[r2SCAN meta-GGA] Dy-Pt-Al compound DyPtAl in Pnma: bulk modulus = 124 GPa
[r2SCAN meta-GGA] Y11CrF36 in P1: bulk modulus = 115 GPa
[DFT-LDA] platinum telluride Pt₅Te₄ in P2₁/c: bulk modulus = 142 GPa
[r²SCAN+U] Zn₄Fe₄Rh₃VO₁₆ in C2/m: bulk modulus = 191 GPa
[r²SCAN+rVV10] mercury zinc titanium telluride Hg₈Zn₃TiTe₁₂ in P1: bulk modulus = 45 GPa
[r2SCAN meta-GGA] lanthanum zirconium nitride La₃Zr₅N₈ in R3̄m: bulk modulus = 203 GPa
[r2SCAN meta-GGA] Ba24CoMo7O48 in P-1: bulk modulus = 94 GPa
[r²SCAN+rVV10] titanium germanide TiGe in Cmcm: bulk modulus = 138 GPa
[r2SCAN meta-GGA] dysprosium titanium germanide DyTiGe in P4/nmm: bulk modulus = 93 GPa
[r²SCAN+rVV10] AgCuHgGeTe₄ in I4̄: bulk modulus = 51 GPa
[r2SCAN meta-GGA] Sr-Ir-Sn compound Sr₃Ir₂Sn₂ in Pbcm: bulk modulus = 62 GPa
[r2SCAN meta-GGA] zirconium tin boride Zr₅Sn₃B in P6₃/mcm: bulk modulus = 116 GPa